First-principles data

double perovskite Br$_{6}$Cs$_{2}$InNa
functional: sX-LDA
calculated direct band gap: 2.664 eV

AlInSe$_{2}$ (aluminum indium selenide) in Cm
functional: HSE06
calculated direct band gap: 1.740 eV

BaCF in C2/m, +2.4% biaxial strain in the (001) plane
functional: DD-RSH-CAM
calculated direct band gap: 6.747 eV

In$_{5}$Al$_{3}$Sb$_{8}$ (indium aluminum antimonide) in R3m
functional: HSE06
calculated direct band gap: 0.756 eV

bixbyite indium oxide, -1.2% biaxial strain in the (001) plane
functional: r²SCAN+D4
calculated direct band gap: 1.705 eV
experiment: unstrained In2O3 (Ia-3): band gap 2.7 eV

4H-zinc sulfide, -2.4% uniaxial strain along [11-20]
functional: B1WC
calculated direct band gap: 3.177 eV
experiment: unstrained ZnS (4H, P63mc): band gap 3.85 eV

Cd$_{3}$S$_{2}$Te$_{2}$Zn in R3m
functional: DD-RSH-CAM
calculated direct band gap: 1.249 eV

GaAl$_{2}$P$_{3}$ (gallium aluminum phosphide) in Imm2
functional: GLLB-SC
calculated direct band gap: 3.018 eV